Calculated properties

At the r²SCAN level, a Zn atom (bonded to 4 O; 3.97 Å from the defect) at an O vacancy holding one H (charge +1; as H on metal; the missing O was bonded to 2 In, 1 Ga and 1 Zn; nearest metals In at 2.0 Å, Zn at 2.1 Å, Ga at 2.2 Å, In at 2.8 Å and Zn at 3.2 Å) in a-InGaZnO4 (remark: such values missed their lab check; a learned potential made the glass; the sign means little, as η is near 1) shows a nuclear quadrupole coupling constant C_Q of ⁶⁷Zn of -18.1 MHz and an electric-field-gradient (EFG) asymmetry η of 0.90.